r²SCAN on HSE06 geometries gives a F<sub>O</sub>-P<sub>Si</sub> pair in sinoite (Si<sub>2</sub>N<sub>2</sub>O) (charge +1, spin 1/2, about C1 symmetry) a total net spin on fluorine atoms of 0.00 electrons, a total net spin on nitrogen atoms of 0.39 electrons, a total net spin on oxygen atoms of 0.06 electrons, a total net spin on phosphorus atoms of 0.53 electrons and a total net spin on silicon atoms of 0.02 electrons.

HSE06 hybrid DFT predicts that a Mn<sub>Ga</sub>-F<sub>i</sub> pair in wurtzite GaN (charge 0, spin 3/2, about Cs symmetry) has a total net spin on fluorine atoms of 0.00 electrons, a total net spin on gallium atoms of 0.08 electrons, a total net spin on manganese atoms of 3.27 electrons and a total net spin on nitrogen atoms of -0.35 electrons.